DFT results

- cubic BaKP in F-43m, cubic, temperature: 300, doping: 20: a constant relaxation time in r²SCAN Seebeck coefficient with 10²⁰ electrons per cm³ at 300 K from the bands alone -261 μV/K, Seebeck coefficient with 10²⁰ holes per cm³ at 300 K from the bands alone 352 μV/K
- tetragonal AsLa4Nb3O16 in P-4, tetragonal: DFT (r2SCAN) magnetic moment 0.00 μB per atom